DFT results

DFT (PBEsol) gives B replacing Si at the Σ5 (310)/[001] symmetric tilt GB in diamond-cubic Si (charge -1e, solute coverage 1/0.94 nm⁻²) (remark: not checked against measurements; no finite-size charge correction) a segregation energy from a substitutional site in bulk Si (negative if bound) (most stable site) of -0.17 eV.